Formula	Space group	Functional	Formation energy [eV per atom]
Rb2(NH2)Cl	No. 11	r2SCAN+rVV10	-1.05
TaMn7Ni8As8	Pmm2	r2SCAN	-0.41
RuIrTeO6	No. 102	r2SCAN+rVV10	-1.01
Hf(CO3)2	No. 122	r2SCAN+rVV10	-2.10